Calculated properties

AgAu$_{6}$Sn [P-6m2] was studied in r²SCAN, where its interband contribution to ε$_{2}$ at 3 eV equals 7.6 and its interband contribution to ε$_{2}$ at 5 eV equals 4.9.
Within r²SCAN, Ir$_{4}$PdIn$_{5}$ [P4/mmm] is found to have a minimum iridium–indium bond distance d$_{min}$ of 2.79 angstrom and a minimum palladium–indium bond distance d$_{min}$ of 2.85 angstrom.